First-principles data

Crystal, Space group, System, Theory, Remark, Result
alpha-quartz GeO2, P3121, "Zr migration by the interstitial mechanism, path: the lowest for long-range travel along one line, charge +4", PBEsol, a rival form or path lies close; not checked against measurements, "pressure derivative of the migration barrier, dE_m/dP 2.9 Å^3; strain derivative of the migration barrier for biaxial strain in the (001) plane (tensile positive) -43 meV/%; lowest (signed) strain coefficient of the migration energy among orientations, under uniaxial tension along [100] -54 meV/%; maximum strain derivative of the migration barrier over orientations, uniaxial stress along [100] (tensile strain positive) 22 meV/%"
zinc-blende indium monophosphide, F4̄3m, "V_In-mediated Ca_In diffusion, path: the lowest for long-range travel, charge -4", HSE06, the pair may not be bound; a rival form or path lies close; the same calculation in r2SCAN missed its lab check, "pressure derivative of the migration barrier, dE_m/dP -4.9 Å^3; minimum ∂Em/∂ε_biax over orientations, (001) plane, tensile strain positive -39 meV/%; biaxial strain sensitivity of the activation energy for migration, (001) plane, tension positive, signed maximum over orientations 109 meV/%; lowest (signed) strain coefficient of the migration energy among orientations, under uniaxial tension along [110] -21 meV/%; maximum strain derivative of the migration barrier over orientations, uniaxial stress along [110] (tensile strain positive) 93 meV/%"
α-aluminum(III) oxide, R3̄c, "V_O-mediated S_O diffusion, path: the lowest for long-range travel within one plane, charge 0", r2SCAN, a rival form or path lies close; a doubtful electronic state; not checked against measurements, "pressure derivative of the migration barrier, dE_m/dP 4.7 Å^3; strain derivative of the migration barrier for biaxial strain in the (001) plane (tensile positive) -159 meV/%; lowest (signed) strain coefficient of the migration energy among orientations, under uniaxial tension along [100] -85 meV/%; maximum strain derivative of the migration barrier over orientations, uniaxial stress along [100] (tensile strain positive) -40 meV/%"
wurtzite beryllium monoxide, -, "V_O-mediated C_O diffusion, path: the lowest for long-range travel within one plane, charge -2", r2SCAN, a rival form or path lies close; not checked against measurements, "pressure derivative of the migration barrier, dE_m/dP 6.2 Å^3; strain derivative of the migration barrier for biaxial strain in the (001) plane (tensile positive) -160 meV/%; lowest (signed) strain coefficient of the migration energy among orientations, under uniaxial tension along [100] -146 meV/%; maximum strain derivative of the migration barrier over orientations, uniaxial stress along [100] (tensile strain positive) 3 meV/%"